Calculated properties

formula	symmetry	method	result
BeLiP	P6_3mc	r²SCAN+rVV10	bulk modulus 80 GPa
SnY3LaSb3	Pm-3m	DFT (r2SCAN)	formation energy -1.21 eV/atom